Simulation summary

monoclinic hafnium dioxide [P21/c], complex formed by a Hf monovacancy and substitutional S on the O site, charge -1, spin 1/2, on the O site with 3 Hf at a mean 2.08 Å, about C1 symmetry, nucleus: O with 3 Hf at 2.03 to 2.18 Å, 5.01 Å from the atom with the most spin by r²SCAN on HSE06 geometries (remark: this charge is never the stable one) => net spin on the atom (in its Voronoi cell) 0.011 electrons